Calculated properties

Hg5S2Te3 [I-4m2], +3.38% shear strain between [001] and [110] / SG4 / energy relative to the unstrained cell 1.613 meV/atom / shear stress 0.496 GPa
tetragonal AgInGa5 [P4/mmm, #123], +1.2% isotropic strain within the (110) plane / r²SCAN+SOC (remark: doubtful) / energy relative to the unstrained cell -1.148 meV/atom
tetragonal SiSn [I-4, #82], -1.6% isotropic strain within the (001) plane / GFN1-xTB (tight binding) / energy relative to the unstrained cell 2.129 meV/atom / mean in-plane stress, positive in tension -0.578 GPa
B-Ta2O5, -2% isotropic strain within the (100) plane / CHGNet 0.3.0 (machine-learned potential) / energy relative to the unstrained cell 6.884 meV/atom / mean in-plane stress, positive in tension -4.556 GPa
orthorhombic RuGa2 [Fddd, #70], +1% isotropic strain within the (001) plane / MS1 / energy relative to the unstrained cell 3.859 meV/atom / mean in-plane stress, positive in tension 2.800 GPa
triclinic TlC4O2F2 [P-1, #2], under uniaxial strain of +1.5% in the [010] direction / DFT (PBEsol) / energy relative to the unstrained cell 0.037 meV/atom / uniaxial stress, positive in tension 0.194 GPa
cubic SrSnO3 [Pm-3m, #221], +3% biaxial strain parallel to (111), zero out-of-plane strain / CHGNet 0.3.0 (machine-learned potential) / energy relative to the unstrained cell 22.86 meV/atom / mean in-plane stress, positive in tension 7.866 GPa
rhombohedral Pb2Y2ZnW2O12 [R-3, #148], -0.5% isotropic strain within the (0001) plane / SevenNet-l3i5 (machine-learned potential) / energy relative to the unstrained cell 0.504 meV/atom / mean in-plane stress, positive in tension -1.230 GPa
tetragonal TiSiO4 [I41/a, #88], under uniaxial strain of +3% in the [110] direction / MACE-MPA-0 (machine-learned potential) / energy relative to the unstrained cell 6.569 meV/atom / uniaxial stress, positive in tension 7.701 GPa
tetragonal AgHg2GaTe4 [I-42m, #121], -2.25% isotropic strain within the (001) plane / DFT (PBEsol) / energy relative to the unstrained cell 4.700 meV/atom / mean in-plane stress, positive in tension -1.052 GPa
tetragonal KNaCdSnS4 [I-4, #82], under +2.25% shear between [100] and [001] / PET-OMat-S (machine-learned potential) / energy relative to the unstrained cell 0.574 meV/atom / shear stress 0.287 GPa
trigonal MgPbSnTe3 [P3m1, #156], under uniaxial strain of -3% in the [0001] direction / r2SCAN meta-GGA / energy relative to the unstrained cell 4.370 meV/atom / uniaxial stress, positive in tension -1.440 GPa
CaInF6 [Fm-3m], -1.5% biaxial strain in the (001) plane / DFT (PBEsol) / energy relative to the unstrained cell 4.113 meV/atom / mean in-plane stress, positive in tension -2.227 GPa
rhombohedral H6SeSBr2 [R3m, #160], +0.5% isotropic strain within the (0001) plane / rev-vdW-DF2 / energy relative to the unstrained cell 0.063 meV/atom / mean in-plane stress, positive in tension 0.154 GPa
InGa4AlN6 [P3], -1% uniaxial strain along [0001] / r²SCAN+D3(BJ) / energy relative to the unstrained cell 1.207 meV/atom / uniaxial stress, positive in tension -3.186 GPa
tetragonal YPd5Al4 [P4/mmm, #123], under uniaxial strain of +0.75% in the [100] direction / MACE-MPA-0 (machine-learned potential) / energy relative to the unstrained cell 0.162 meV/atom / uniaxial stress, positive in tension 0.439 GPa